marcasite-type nickel diantimonide; DFT-LDA; density of states within about 0.2 eV of the Fermi level 0.408 states/eV per atom